According to DFT-LDA, Mo1 N5 Ti4 (C2/m) has a density of states within about 0.4 eV of the Fermi level of 0.405 states/eV per atom.

At the r2SCAN+D3(BJ) level, Cu4 Sc1 Y3 (Im-3m) shows a density of states within about 0.4 eV of the Fermi level of 0.632 states/eV per atom.

According to DFT-LDA, B substituting for Si (site 4 of 9) in Sn5Si9 (Cm) (1 in 27) has a density of states within about 0.4 eV of the Fermi level of 0.094 states/eV per atom.

According to GFN1-xTB (tight binding), N substituting for S (site 4 of 4) in NbMo3S8 (Imm2) (3.12% N) (remark: doubtful: the average over energy may be far from the value at the Fermi level itself, and can even change the other way) has a density of states within about 0.4 eV of the Fermi level of 0.326 states/eV per atom.

At the vdW-DF2 level, the point defect Nb_Hf in C1 Hf1 N2 Ti2 (P3m1) (site fraction 1/4) shows a density of states within about 0.4 eV of the Fermi level of 0.392 states/eV per atom.

At the r2SCAN meta-GGA level, the point defect Fe_Ni in Al3 Co1 Cu1 Ni1 (C2) (site fraction 1/4) shows a density of states within about 0.4 eV of the Fermi level of 0.366 states/eV per atom, a spin polarisation near the Fermi level of -11.83 %, a net spin moment of the cell of 3.904 μB and a largest spin moment on one atom of 1.394 μB.

At the BLYP level, Nb1 Ru5 Ta1 Ti3 (Pm) shows a density of states within about 0.4 eV of the Fermi level of 0.850 states/eV per atom and an energy of mixing from Ti3Nb2Ru5 and Ti3Ta2Ru5 in the P2/m structure of 1.089 meV/atom.

At the DFT (PBE) level, Cu substituting for Ni in NiO (Fm-3m) (25% Cu) (remark: not the ground state; doubtful) shows a density of states within about 0.4 eV of the Fermi level of 0.638 states/eV per atom, a net spin moment of the cell of 5.461 μB and a largest spin moment on one atom of 1.471 μB.

According to r2SCAN+rVV10, the point defect Hg_In in Ga1 In1 Sb3 Sc1 (I4mm) (site fraction 1/5) has a density of states within about 0.4 eV of the Fermi level of 0.430 states/eV per atom.

At the DFT (PBEsol) level, the neutral point defect V_N in Cu2 I1 N2 Sc1 (P-6m2) (24 atoms per supercell) shows a density of states within about 0.4 eV of the Fermi level of 0.477 states/eV per atom.

At the DFT-LDA level, Cl substituting for Se (site 3 of 4) in a sheet of Ta3CrSe8 (1 in 24) shows a density of states within about 0.4 eV of the Fermi level of 0.338 states/eV per atom, a spin polarisation near the Fermi level of -13.13 % and a largest spin moment on one atom of 1.643 μB.

At the PW91 level, the point defect Au_Pt in C15 CaPt2 (Fd-3m) (25% Au-doped) shows a density of states within about 0.4 eV of the Fermi level of 0.520 states/eV per atom.

At the DFT (PBEsol) level, the neutral point defect V_Ti in N1 Ti3 Zn3 (Fd-3m) (28 atoms per supercell) shows a density of states within about 0.4 eV of the Fermi level of 0.670 states/eV per atom.

According to DFT (PBEsol), As1 Ba1 Bi1 Pd2 (P4mm) has a density of states within about 0.4 eV of the Fermi level of 0.579 states/eV per atom and an energy of mixing from BaPd2As2 and BaPd2Bi2 in the P4/mmm structure of -2.628 meV/atom.

At the DFT (PBE) level, the point defect Ge_Si (next to 1 Mo, 6 Si, 4 Ti and 1 W) in ordered TiW0.5Mo0.5Si2 (Pmm2) (with 6.25% germanium and +1.5% equibiaxial strain parallel to (001) in the ordered crystal's frame) shows a density of states within about 0.4 eV of the Fermi level of 0.447 states/eV per atom.

At the r2SCAN meta-GGA level, In1 N1 Ti2 (P6_3/mmc) shows a density of states within about 0.4 eV of the Fermi level of 0.503 states/eV per atom.